| Formula | Space group | System | Functional | Remark | Result |
|---|---|---|---|---|---|
| CO₂/Cl/Si₀.₅Ge₀.₅(100)-(2×1) with 1 ML Cl, i.e. one Cl per surface dimer atom | - | undissociated, 0.82 molecules/nm² | r²SCAN+rVV10 | one random arrangement of the alloy | shortest adsorbate-surface O(ads)···Cl(surf) contact (non-bonded) 3.28 Å; largest Δd(C-O) on adsorption 0.001 Å |
| La₅Ni₆In₁₁ | Cmmm | at the r2SCAN equilibrium geometry, lattice constants ordered c < a < b | r²SCAN+SOC + Boltzmann transport with a constant relaxation time | the same calculation in r2SCAN missed its lab check on Hall coefficients for a constant mean free path; so anisotropic that a polycrystal's value can lie far from the mean | ordinary RH (B ∥ a, B → 0, 295 K) -1.23 ×10⁻¹⁰ m³/C; ordinary low-field Hall coefficient RH for B ∥ b at 295 K (negative for electrons) 14.8 ×10⁻¹⁰ m³/C; low-field ordinary Hall coeff. (295 K, B ∥ c, n-type negative) -3.73 ×10⁻¹⁰ m³/C; 295 K ordinary Hall coeff. (low field, avg. over directions, − for electrons, + for holes) 3.30 ×10⁻¹⁰ m³/C |
| amorphous SiO₂ with 4.1 OH/nm² | - | reaction O-[C4H12NSi]* + Hf(NEtMe)4 → O-Hf(NEtMe)3* + [C4H12NSi]NEtMe (Hf(NEtMe)4 = tetrakis(ethylmethylamido)hafnium) at a full inhibitor layer of bis(dimethylamino)dimethylsilane (bound by SiMe2(NMe2)2 + H* → SiC4H12N* + C2H7N; 2.1 per nm²), less one molecule per cell,, in-plane cell area 1.45 nm² | r²SCAN+rVV10 | one patch of a glass that a learned potential made; the reference layer relaxed to a lower form; the slab has a lower form | partial charge of the reacting O atom at the transition state from Bader analysis -1.68 e; partial charge of the reacting Si atom at the transition state from Bader analysis 3.04 e; partial charge of the reacting Hf atom at the transition state from Bader analysis 2.46 e; partial charge of the reacting N atom at the transition state from Bader analysis -1.23 e |
| gaseous MoCl(PMe3) | - | name: chloro(trimethylphosphine)molybdenum | ωB97M-V without VV10//ωB97X-D3(BJ) | not checked against measurements | α_iso (static, electronic) 19.4 Å³ |
| low-density a-InGaZnO₄ (ρ = 4.75 g/cm³) | - | O atom (neighbours Ga at 1.85 Å (which has 4 O), Ga at 1.86 Å (4 O), Zn at 1.90 Å (3 O); 2.54 Å from the defect) at interstitial H (charge 0; as H on metal; nearest metals Zn at 1.7 Å, In at 2.6 Å, In at 2.8 Å, In at 3.0 Å and Ga at 3.2 Å) | r²SCAN | a learned potential made the glass; the structure isn't a minimum in HSE06; this form is never the stable one in HSE06 | A_iso(¹⁷O) -18.9 MHz; principal value of A(¹⁷O) with the smallest magnitude -1.6 MHz; ¹⁷O hyperfine tensor eigenvalue of second-largest magnitude -1.9 MHz; ¹⁷O hyperfine coupling Azz (largest-magnitude principal value) -53.3 MHz |
| second intermediate in the aqueous cleavage of the Si-Si bond of SiH2(OH)-Si(GeH3)3 (a cluster model of SiGe) by HF | - | 3 further explicit waters, etchant at 1 mol/L, associative path; at this point: with the bond broken and a new group on the center | ωB97M-V/SMD//B3LYP-D4 | - | intrinsic atomic orbital (IAO) charge on the Si center 1.43 e; IAO charge q(Si) of the leaving atom -0.35 e; Wiberg bond order (WBO) of the new silicon–fluorine bond 0.59 |
| 4H-SiC(0001) with single-bilayer steps and hydrogen passivation everywhere but the reaction site | - | reaction SiH3* → SiH2* + H* (decomposition of an adsorbed fragment; the group's H moves to a surface C atom that is two bonds from its site) at two neighbouring atoms of a step's edge (C-SiH3 and bare C), in-plane supercell area 2.62 nm² | transition-state theory on r²SCAN+rVV10 | this method missed its lab check on barriers | log10 of the rate constant in s⁻¹ at 1100 °C 10.6; log10 of the rate constant in s⁻¹ at 1350 °C 11.0; log10 of the rate constant in s⁻¹ at 1600 °C 11.3 |
| the reaction IrO(EtCp)* → Ir(EtCp)* + O* on Ir(111) | - | - | r²SCAN+rVV10//rev-vdW-DF2 | the same calculation in rev-vdW-DF2 missed its lab check | activation energy from the adsorbed reactant 0.46 eV |
| ferroelectric orthorhombic hafnium oxide | - | silicon incorporated on the hafnium sublattice, charge +1, spin 1/2, about C1 symmetry, nucleus: O with 3 Hf at 2.00 to 2.22 Å, 2.84 Å from the atom with the most spin | r²SCAN on HSE06 geometries | the electron may be partly the host's own | ¹⁷O nuclear quadrupole coupling e²Qq/h 1.66 MHz; atomic spin population (Voronoi partitioning) 0.033 electrons |
| the aqueous cleavage of the Zn-O bond of Zn(OH)(H2O)2-OZn(OH)(H2O)2 (a cluster model of an oxide of In, Ga, Zn or Sn, such as IGZO or ITO) by H2SO4 | - | 3 further explicit waters, etchant at 1 mol/L, its parts already together, a path on which the metal first binds the new group | LC-ωPBE-D3(BJ)/SMD//B3LYP-D4 | this method missed its lab check; includes the metal's uptake of water; the metal may hold too few waters; forms with a further bridge, which can be much lower, were left out | G(reactant complex) − G(separated reactants) at 25 °C -111.1 kJ/mol; Gibbs free energy change at 25 °C from the separated reactants to transition state 1 (Zn-O bond-forming step) -101.6 kJ/mol; intermediate free energy referenced to the free reactants (bond not yet broken, entering group other than water bonded to the metal, 25 °C) -114.7 kJ/mol; free-energy change from the separated reactants to the second transition state (Zn–O bond scission accompanied by hydrogen transfer) at 25 °C -79.5 kJ/mol; Gibbs free energy of the product complex relative to the separated reactants at 25 °C -97.2 kJ/mol |
| unsupported 8-cation-layer Hf₀.₅Zr₀.₅O₂ (110) slab cleaved from the monoclinic P21/c phase | - | alternately stacked Hf and Zr planes, NH replacing O at a coverage of 3 per 38 Å² cell on each face | r²SCAN+rVV10 | not checked against measurements | mean cation–anion bond length in cation layer 1 (numbered from the surface, average of the two faces) 2.092 Å; mean cation–anion bond length in cation layer 2 (numbered from the surface, average of the two faces) 2.165 Å; mean cation–anion bond length in cation layer 3 (numbered from the surface, average of the two faces) 2.139 Å; mean cation–anion bond length in cation layer 4 (numbered from the surface, average of the two faces) 2.133 Å |
| In-substituted wurtzite Al₀.₈₃Sc₀.₁₇N (2.08% cation-site substitution) | - | zero pressure, one Al₃₉Sc₈InN₄₈ SQS, single-domain state | r²SCAN+rVV10 | not checked against measurements | e33 piezoelectric coefficient 1.89 C m⁻²; e31 piezoelectric coefficient -0.67 C m⁻²; e15 piezoelectric coefficient -0.31 C m⁻²; effective piezoelectric stress coefficient e31,f of a clamped film -1.49 C m⁻² |